{"formula": "cubic NiCu", "sg": "Pm-3m, no. 221", "xc": "GGA-PBEsol", "mean Fermi velocity [10⁵ m/s]": 2.101, "largest spin moment on one atom [μB]": 0.166, "energy relative to the CuPt type structure [meV/atom]": 77.37}
{"formula": "trigonal AgInOSe", "sg": "P3m1, no. 156", "xc": "r²SCAN", "remark": "doubtful", "mean Fermi velocity [10⁵ m/s]": 2.932}
{"formula": "4H-Au", "sg": "P63/mmc", "case": "+1.5% uniaxial strain along [0001], other dimensions held", "xc": "TPSS", "mean Fermi velocity [10⁵ m/s]": 13.15}
{"formula": "AgIn", "sg": "Pm-3m", "xc": "r2SCAN+D3(BJ)", "remark": "doubtful", "mean Fermi velocity [10⁵ m/s]": 12.66}
{"formula": "cubic Pt2BeAg", "sg": "Fm-3m, no. 225", "xc": "GGA-PBE", "mean Fermi velocity [10⁵ m/s]": 9.977}
{"formula": "1T-palladium ditelluride", "case": "at 3 GPa", "xc": "r²SCAN", "remark": "doubtful", "mean Fermi velocity [10⁵ m/s]": 6.900}
{"formula": "trigonal Ge3C", "sg": "P3m1, no. 156", "case": "+1.6% biaxial strain in the (0001) plane", "xc": "GGA-PBE", "remark": "doubtful", "mean Fermi velocity [10⁵ m/s]": 4.119}
{"formula": "cubic Li2TlAl", "sg": "Fm-3m, no. 225", "xc": "GGA-PBEsol", "remark": "doubtful", "mean Fermi velocity [10⁵ m/s]": 12.08}